Hf<sub>0.5</sub>Zr<sub>0.5</sub>O<sub>2</sub> in the tetragonal P42/nmc phase with S at an anion-site fraction of 1.56%, fully relaxed, single Hf<sub>16</sub>Zr<sub>16</sub>O<sub>63</sub>S SQS by r2SCAN+rVV10 -> effective coordination number of S 3.9, mean bond length of S 2.494 Å